Crystal & Symmetry & Theory & Remark & Formation enthalpy [eV per atom] \\
\hline
La2InSi & P4/mmm & HSE & doubtful: it includes the strain energy of another functional's geometry & -0.6 \\
HfAuAgZn & F-43m & PET-OMat-S (machine-learned potential) & - & -0.3 \\